cubic Y2O3 (Ia-3), interstitial O next to interstitial O, charge -1, spin 1/2, about C1 symmetry, nucleus: Y with 7 O at 2.26 to 2.36 Å, 2.26 Å from the atom with the most spin | HSE06 (remark: this charge is never the stable one; the isotropic part lacks core polarization) | ⁸⁹Y isotropic hyperfine coupling constant: 8.80 MHz | ⁸⁹Y dipolar hyperfine coupling constant T (A∥ = A_iso + 2T): -0.48 MHz
lanthanum and tantalum co-doped Hf0.5Zr0.5O2, monoclinic P21/c polymorph, 6.25% and 6.25% of cation sites respectively, lattice-matched to the polar phase's (001) plane under +2% biaxial strain, own minimum-energy orientation, cation disorder from a single Hf14Zr14La2Ta2O64 SQS | r2SCAN+rVV10 | CN_eff(Ta): 6.2 | average length of bonds to Ta: 2.034 Å | CN_eff(O): 3.3 | average length of bonds to O: 2.134 Å